Calculated properties

Q: What does MACE-MPA-0 (machine-learned potential) give for monoclinic Li2H2SeO5 (P21, no. 4) (-0.8% uniaxial deformation along [001])?
A: The energy relative to the unstrained cell is 0.098 meV/atom and the uniaxial stress, positive in tension is -0.318 GPa.

Task: estimate the PET-MAD-S 1.6 (machine-learned potential) result for cubic CsTlF3 (Fm-3m, no. 225) (+2% biaxial strain in (001), no Poisson relaxation).
Answer: energy relative to the unstrained cell 4.285 meV/atom and mean in-plane stress, positive in tension 1.486 GPa

Task: estimate the r2SCAN+D4 result for trigonal Mg3SeTe2 (P3m1, no. 156) (-0.5% biaxial strain parallel to (0001)).
Answer: energy relative to the unstrained cell 0.398 meV/atom and mean in-plane stress, positive in tension -0.384 GPa

Task: estimate the SevenNet-l3i5 (machine-learned potential) result for InGa2AlO6 (Cm) (+1.6% biaxial strain in the (001) plane).
Answer: energy relative to the unstrained cell 4.341 meV/atom and mean in-plane stress, positive in tension 3.750 GPa